Computed values

At the r2SCAN meta-GGA level, an unsupported (100) film with a thickness of 2.31 nm, made of cubic Ir (Fm-3m) (12 monolayers) shows an optimized spacing between layers 1 and 2, counted from the top surface of 1.817 Å, an optimized spacing between layers 2 and 3, counted from the top surface of 1.947 Å and an optimized spacing between layers 3 and 4, counted from the top surface of 1.931 Å.
According to harmonic transition-state theory on rev-vdW-DF2, the reaction iPr-dad* → 2 CH3CH(CH3)NCH* on Al/Co-terminated CoAl(110) (iPr-dad: 1,4-diisopropyl-1,4-diazabutadiene) (remark: this method missed its lab check on barriers) has a log10 of the forward rate coefficient in s⁻¹ at 200 °C of 9.9, a log10 of the forward rate coefficient in s⁻¹ at 300 °C of 10.5, a log10 of the forward rate coefficient in s⁻¹ at 400 °C of 10.9, a log10(k_rev/s⁻¹) at 300 °C, per site at unit coverages of 4.4 and a log10 of the reaction probability per incident gas molecule at 300 °C of 0.0.
At the RPBE//rev-vdW-DF2 level, splitting of chemisorbed CH3NH into adsorbed CH2NH and a hydrogen adatom on Si-terminated WSi2(112) with the tetragonal structure (remark: not checked against measurements) shows a surface reaction energy ΔE, each adsorbate in its own cell of 0.39 eV.
According to harmonic transition-state theory on optB88-vdW//rev-vdW-DF2, dissociation of adsorbed C2H5 into CH3CH* and H* on Al-terminated Al3Ta(110) (remark: the same calculation in rev-vdW-DF2 missed its lab check on barriers) has a log10 of the forward rate coefficient in s⁻¹ at 200 °C of -4.2, a log10 of the forward rate coefficient in s⁻¹ at 300 °C of -1.3, a log10 of the forward rate coefficient in s⁻¹ at 400 °C of 0.7 and a log10(k_rev/s⁻¹) at 300 °C, per site at unit coverages of 3.4.
According to r2SCAN ΔSCF on r2SCAN+rVV10 geometries, a surface Rh atom (bonded to 9 Rh, and to Cl of the adsorbate; 0.1 Å above the adsorbate-free surface's top heavy atom) beside intact adsorbed HCl on pristine rhodium (111) substrate (θ = 1.01 nm⁻²) (remark: at best metastable, as a reacted form is lower) has an E_B(Rh 3d5/2) (E_F = 0, calibrated to one experimental line) of 306.91 eV, a Rh 3d5/2 BE shift from the substrate signal of -0.31 eV, a Rh 3d5/2 core-level shift excluding final-state screening, relative to the same line of the substrate of -0.38 eV and a final-state relaxation term in BE(Rh 3d5/2) − BE(substrate Rh 3d5/2) of 0.07 eV.
According to GGA-PBEsol, a periodically ordered alloy containing 1 Al_Ga per 6 Ga lattice sites in GaN (P63mc) (wurtzite-type, uncharged Ga5AlN6 cell in space group P31m, under pure shear stress along [-12-10] on (10-10), remaining stresses relaxed) has a shear stress (true) at 21% applied shear strain of 17.9 GPa, a shear stress (true) at 24.5% applied shear strain of 18.9 GPa, a shear stress (true) at 28% applied shear strain of 18.9 GPa, a shear stress (true) at 29.8% applied shear strain of 18.7 GPa and a shear stress (true) at 31.5% applied shear strain of 18.1 GPa.
At the LAK on r2SCAN geometries level, a Zn atom (neighbours O at 1.90, 1.91 and 1.99 Å; nearest metal Zn at 2.94 Å; 2.82 Å from the defect) at interstitial H (charge +1; as a hydroxyl; nearest metals Zn at 2.4 Å, Ga at 2.6 Å, Ga at 2.6 Å, Zn at 2.8 Å and Zn at 2.8 Å) in amorphous Ga-Zn oxide (Ga:Zn = 5:1) (remark: such values missed their lab check; a learned potential made the glass) shows a ⁶⁷Zn NMR quadrupolar coupling parameter C_Q of 46.7 MHz and an EFG asymmetry parameter η of 0.08.
According to r2SCAN+rVV10, rock-salt MgO with 1 Be for Mg in 16 formula units ((001) film at 0% biaxial strain, space group R3m, pseudocubic axes a ≤ b) (remark: not checked against measurements) has a lattice parameter along the a axis of 4.175 Å, a unit cell parameter b of 4.175 Å, a c lattice parameter of 4.175 Å, a cell volume divided by the number of formula units of 18.19 Å3 and a largest deviation of α, β or γ from 90° of 0.2 °.
At the HSE06 hybrid DFT level, O-deficient site (V_O) with 2 H added, close to the a-Al2O3/a-InGaZn4O7 interface (in the amorphous InGaZn4O7, 2.2 Å away from interface 1) (remark: one site in one model; not checked against measurements) shows a total detachment energy of 2 H to free atoms at unchanged charge state +1 of 3.97 eV, a total detachment energy of 2 H to free atoms at unchanged charge state 0 of 4.88 eV and a binding energy of 2 H relative to free atoms (positive = bound), with the Fermi level at the conduction band minimum of amorphous InGaZn4O7 of 4.88 eV.
At the PBE0-D3(BJ)//ωB97X-D3(BJ) level, the gas-phase dissociative ionization e⁻ + SeCl(SH) → Se(SH)⁺ + Cl + 2 e⁻ (remark: not checked against measurements; a ground state's spin is unsure) shows a minimum energy thermochemically required for the reaction at 0 K of 11.48 eV.
According to CCSD(T)//ωB97X-D3(BJ), the gas-phase dissociative ionization e⁻ + GeH2F2 → GeHF2⁺ + H + 2 e⁻ (remark: not checked against measurements) has a minimum energy thermochemically required for the reaction at 0 K of 12.54 eV.
At the a collision-limit estimate on ωB97M-V//PBE0-D3(BJ) level, the gas-phase reaction Ir(iPr-amd)(C2H4)2 → Ir(iPr-amd)(C2H4) + C2H4 (iPr-amd: N,N'-diisopropylacetamidinato) (remark: not checked against measurements) shows an upper bound on log10(k∞/s⁻¹) at 200 °C of -1.1, an upper bound on log10(k∞/s⁻¹) at 300 °C of 2.5 and an upper bound on log10(k∞/s⁻¹) at 400 °C of 5.0.
At the r2SCAN meta-GGA level, InGaZnO4 (space group R3m) with 6.25% Hf substitution on the In sublattice (7.7×10²⁰ cm⁻³) (crystal with Ga and Zn in separate layers, periodic array of neutral dopants, at the undoped r2SCAN lattice, site symmetry 3m, no spin-orbit coupling) (remark: the same calculation in HSE06 missed its lab check; another form is close in energy, and other methods may prefer it) shows a conductivity effective mass along c (pristine host, rigid-band model, same electron density) of 0.395 m_e and a rigid-band optical mass m*_opt perpendicular to c of the undoped crystal at matched electron density of 0.389 m_e.
At the r2SCAN + T-matrix and Boltzmann transport level, a substitutional Ag impurity at the Si site in β-SiC (charge-neutral, N↑ − N↓ = 3) (remark: this method missed its lab check; leaves out scattering by the defect's spin or reorientation; may not be converged in the phonon mesh; rough, as it's largely extrapolated to long waves) shows a phonon thermal conductivity at room temperature and a defect density of 1 × 10²¹ cm⁻³ of 67.4 W/m·K.
According to LAK on r2SCAN geometries, an O atom (bonded to 2 In and 1 Ga; 3.48 Å from the defect) at interstitial H (charge +1; as a hydroxyl; nearest metals Ga at 2.4 Å, In at 2.5 Å, Ga at 2.5 Å, In at 2.5 Å and In at 2.6 Å) in In-Ga-O in the amorphous phase (In:Ga at. ratio 3:1) (remark: such values missed their lab check; a learned potential made the glass; the structure isn't a minimum in HSE06) has a ¹⁷O NMR quadrupolar coupling parameter C_Q of 5.04 MHz.
At the ωB97M-V//ωB97X-D3(BJ) level, the gas-phase dissociation Rh(CO)(NO)⁺ → Rh(CO) + NO⁺ (remark: not checked against measurements; unsure, as CCSD(T) disagrees; the double hybrid and the other functionals disagree) shows a ΔE of dissociation at 0 K of 3.01 eV.
At the DFT-LDA level, rock salt Al0.67Sc0.33N with Ge on 12.5% of the cation sites and compensating vacancies on 4.17% of the cation sites (stress-free, one quasi-random Al24Sc16Ge6N48 cell) (remark: the same calculation in r2SCAN+rVV10 missed its lab check) shows an energy relative to the wurtzite phase of 37.3 meV per formula unit.
At the r2SCAN on r2SCAN+rVV10 geometries level, a surface Ru atom (bonded to 2 H and 9 Ru, and to N of the adsorbate; level with the adsorbate-free surface's top heavy atom; one of 2 alike) beside intact adsorbed NO on Ru(0001) with 1 ML of H in fcc sites (θ = 0.99 nm⁻²) (remark: a bond of the surface opens) shows a ground-state partial charge on Ru from Bader analysis of 0.27 e and a q_Bader(Ru) with the core hole (hole charge included) of -0.05 e.
According to HISS, Si on Hf's site in monoclinic HfO2 (P21/c) (net spin 0 μB at charge 0 and 1 μB at charge -1, in a metastable form at charge 0) (remark: one vibration describes it poorly; the host also self-traps holes; such values missed their lab check) has a PL band width W(0 K) for hole capture by the -1 state of 0.43 eV.
According to r2SCAN+rVV10, RP-phase Ca2TiO4 (Pbca (No. 61), (001) film strained biaxially by -2%, axes of the Ruddlesden-Popper aristotype cell, a ≤ b) (remark: this method missed its lab check; r2SCAN+rVV10 missed a lab check of how strain shifts anatase's soft mode) has a soft-mode frequency (E ∥ a) of 104 cm-1, an ω_soft (E ∥ b) of 104 cm-1, a soft-mode frequency along the c axis of 326 cm-1, an a-axis soft-mode contribution normalized to the a-axis ionic dielectric constant of 0.36, a soft-mode fraction of the ionic dielectric constant along b of 0.36 and a c-axis soft-mode contribution normalized to the c-axis ionic dielectric constant of 0.37.
At the B3LYP-D4/C-PCM level, the first transition state in the aqueous cleavage of the Ge-H bond of Ge(SiH3)3-H (a cluster model of SiGe) by F⁻ (3 further explicit waters, etchant at 1 mol/L, direct path with no adduct; at this point: Ge-F forms, Ge-O forms and Ge-H breaks) shows a Ge–H(leaving group) distance of 2.979 Å and a magnitude of the unstable-mode frequency of 82 cm-1.
According to r2SCAN-D4//PBE0-D3(BJ), the gas-phase reaction Pt(MeCp)Me3 + H2 → PtHMe3 + MeCpH (remark: not checked against measurements; the saddle lies below the separated products; oxidative addition wasn't searched) has an enthalpy of activation at 298 K (one step, relative to separated reactants) of 133.6 kJ/mol.
According to HSE06-D3(BJ)//r2SCAN+rVV10, the reaction O-H* + Ru(tmm)(CO)3 → O-Ru(CO)3(tmm·H)* (Ru(tmm)(CO)3 = tricarbonyl(trimethylenemethane)ruthenium) at a full inhibitor layer of acetic acid (bound by AcOH + OH* → C2H3O2* + H2O; 3.4 per nm²), less one molecule per cell, on non-crystalline SiO2 with 4.1 surface OH groups per square nanometer (supercell area of 1.45 nm²) (remark: not checked against measurements; one patch of a glass that a learned potential made; the slab has a lower form) has a transition-state energy relative to the separated reactants of 0.77 eV, an activation barrier relative to the adsorbed state of 1.42 eV, a transition-state destabilization by the inhibitor (positive if raised), inhibited minus uninhibited surface at their respective best sites of 0.65 eV and a ΔE_rxn (separated reactants → adsorbed products) of -0.39 eV.
According to rev-vdW-DF2//r2SCAN+rVV10, the ligand transfer O* + CCl4 → O-CCl3* + Cl*, which hands Cl to a top Mg atom (originally bonded to 5 O) on clean MgO(100) surface (cell area 1.41 nm²) (remark: not checked against measurements; the ligand ends on another atom) has a reaction energy referenced to the separated reactants of -1.21 eV.
According to GGA-PBEsol, a (123) twin boundary in C54-structured TiSi2 (a shortest, c longest) (remark: not checked against measurements; a lower structure may exist) has a work of separation of the interface of 2.97 J m⁻².
At the HSE06 on r2SCAN geometries level, cubic SrTiO3 (Pm-3m) (cubic perovskite structure, in tension along [110], other stresses relaxed) (remark: in r2SCAN the structure is unstable, or nearly so, even before it's strained; on a coarse k-mesh that may miss the band edges) shows a band-gap energy at the highest point of the r2SCAN stress–strain curve of 0.19 eV.
At the ωB97M-V//ωB97X-D3(BJ) level, AlBr(g) + e⁻ → Al⁻(g) + Br(g) (remark: not checked against measurements) shows a minimum energy thermochemically required for the reaction at 0 K of 4.21 eV.
At the r2SCAN+rVV10//rev-vdW-DF2 level, the reaction Mo(N(CH3)2)2* → Mo(CH3NCH2)(N(CH3)2)* + H* on Mo(321) (remark: the same calculation in rev-vdW-DF2 missed its lab check) shows a forward activation barrier from the adsorbed reactant of 0.59 eV.
According to scalar-relativistic MP2, an isolated pair of neutral Si and P atoms (lowest electronic state found, relative to the separate atoms) (remark: not checked against measurements) has an interaction energy at a separation of 1.5 Å of 2.903 eV, an interaction energy at a separation of 1.6 Å of -0.125 eV and an interaction energy at a separation of 1.8 Å of -2.983 eV.
At the ωB97X-D3(BJ) level, the gas-phase insertion ZrF4 + SiCl2 → Zr(SiCl2F)F3 shows a distance between the Zr and F atoms of the reacting bond in the first reactant of 1.90 Å, a MBO(Zr–F) for the reacting bond in the first reactant of 0.92 and a Hirshfeld atomic charge on zirconium in reactant 1 of 1.06 e.
According to r2SCAN+rVV10 with PBEsol's Born charges and ε∞, Ga-doped, O-deficient anatase TiO2 (4 Ga_Ti + 2 V_O in 8 f.u.) (lowest-energy config. found, stress = 0, SG P1, ideal anatase axes, a ≤ b, single domain, const. strain, T = 0 K) (remark: this method missed its lab check; the anatase cell is probably only metastable; the anatase cell is partly reconstructed) has a dielectric constant along b between fields of ±1 MV/cm of 22.8, a polarisation response to a 1 MV/cm field along b, in the less polarisable sense of 1.92 μC/cm², a b-axis energy storage density (ESD) at 1 MV/cm in the stiffer sense of 0.96 J/cm³, a field-induced polarization at 1 MV/cm along b in the softer sense of 1.93 μC/cm² and a W_st (1 MV/cm, E ∥ b, softer sense) of 0.97 J/cm³.
According to transition-state theory on r2SCAN+rVV10, benzenethiol adsorbed on clean (111) surface of copper (supercell area of 0.88 nm²) has an Arrhenius activation energy of molecular desorption at 250 °C of 1.07 eV, a log10 of the pre-exponential factor for molecular desorption in s⁻¹ at 250 °C of 17.1, a log10 of the first-order rate constant for molecular desorption in s⁻¹ at 150 °C of 4.4, a log10 of the first-order rate constant for molecular desorption in s⁻¹ at 250 °C of 6.8, a log10 of the first-order rate constant for molecular desorption in s⁻¹ at 350 °C of 8.5 and a log10 of the first-order rate constant for molecular desorption in s⁻¹ at 450 °C of 9.6.